Simulation summary

CsRbTl2I4 in P2/m, Pb substituting for Tl (site 1 of 2), 1 in 8 by r²SCAN → substitutional energy 1.5 eV
ZrSn4S2Se8 in Cm, 2D slab, 1 monolayer by r2SCAN+D3(BJ) → mean nearest-neighbour distance 2.656 Å, thickness d from the bottommost to the topmost atom 3.509 Å, a-axis length 3.790 Å, unit-cell edge length b 32.79 Å
CdSnPAs in P1, V_{P}⁰ center, 32-atom supercell by revPBE0 (remark: doubtful: a hybrid seldom loses a moment, so this one has probably kept a false state from its start) → calculated widest band gap in the vicinity of the Fermi level 0.442 eV, calculated E_LUMO − E_HOMO 0.000 eV, total magnetic moment per cell 0.000 Bohr magnetons, largest local spin magnetic moment μ_spin 0.000 Bohr magnetons
Mg2Zn2STe3 in Pm, V_{Zn}⁰ center (site 2 of 2), 32-atom supercell by r²SCAN (remark: doubtful: the moment doesn't fit the electron count, so bands are partly filled on this k-mesh) → total magnetic moment per cell 1.25 Bohr magnetons, largest local spin magnetic moment μ_spin 0.206 Bohr magnetons